{"formula": "Mg4LaY", "sg": "No. 216", "case": "ε_biax = -4.5% in the (110) plane, all other strains zero", "xc": "r²SCAN", "mean distance to the nearest neighbour [Å]": 3.107, "shortest distance from Mg to its first shell of neighbours [Å]": 2.927, "longest distance from Mg to its first shell of neighbours [Å]": 3.070}
{"formula": "Au3Ga2", "sg": "P-3m1", "xc": "GGA-PBEsol", "remark": "doubtful", "mean distance to the nearest neighbour [Å]": 2.620}
{"formula": "HgCd2S2Se", "sg": "No. 160", "case": "at the lattice parameters of HgMg2S2Se", "xc": "HSE", "mean distance to the nearest neighbour [Å]": 2.513, "mean distance from the Cd site to its 4 nearest neighbours [Å]": 2.513}
{"formula": "In3GaSe4", "sg": "No. 63", "case": "at the lattice parameters of In3GaTe4", "xc": "HSE", "mean distance to the nearest neighbour [Å]": 2.633, "mean distance from the Se site to its 2 nearest neighbours [Å]": 2.552}
{"formula": "Li2RaGeSe4", "sg": "I-42m", "case": "+1.6% biaxial strain in the (001) plane, other dimensions held", "xc": "HSE", "mean distance to the nearest neighbour [Å]": 2.587, "shortest distance from Ra to its first shell of neighbours [Å]": 3.424, "longest distance from Ra to its first shell of neighbours [Å]": 3.520}
{"formula": "Sr2TiPbO6", "sg": "No. 225", "case": "at the lattice parameters of Ba2TiPbO6", "xc": "r²SCAN", "mean distance to the nearest neighbour [Å]": 2.183, "mean distance from the Sr site to its 12 nearest neighbours [Å]": 2.925}
{"formula": "ZnScGaSe3Te", "sg": "No. 1", "case": "at the lattice parameters of ZnAlGaSe3Te", "xc": "r²SCAN", "mean distance to the nearest neighbour [Å]": 2.452, "mean distance from the Sc site to its 4 nearest neighbours [Å]": 2.599}
{"formula": "LuAuSi", "sg": "P63/mmc", "case": "on the lattice of LaAuSi", "xc": "r²SCAN", "mean distance to the nearest neighbour [Å]": 2.782, "mean distance from the Lu site to its 12 nearest neighbours [Å]": 3.297}
{"formula": "cubic trihafnium tetranitride", "case": "+3% axial strain along [110] at fixed cross-section", "xc": "r²SCAN", "mean distance to the nearest neighbour [Å]": 2.171, "shortest distance from Hf to its first shell of neighbours [Å]": 2.165, "longest distance from Hf to its first shell of neighbours [Å]": 2.646}
{"formula": "ZrSn2S3Se3", "sg": "P3m1", "case": "+1% biaxial strain in the (0001) plane, other dimensions held", "xc": "r²SCAN+D3(BJ)", "mean distance to the nearest neighbour [Å]": 2.642, "shortest distance from Se to its first shell of neighbours [Å]": 2.695, "longest distance from Se to its first shell of neighbours [Å]": 2.700}
{"formula": "InAl3P4", "sg": "No. 38", "case": "at the lattice parameters of InAl3As4", "xc": "r²SCAN", "mean distance to the nearest neighbour [Å]": 2.472, "mean distance from the P site to its 4 nearest neighbours [Å]": 2.505}
{"formula": "As4Se3Te3", "sg": "No. 8", "case": "at the lattice parameters of Sb4Se3Te3", "xc": "HSE06+D3", "mean distance to the nearest neighbour [Å]": 2.540, "mean distance from the As site to its 6 nearest neighbours [Å]": 2.877}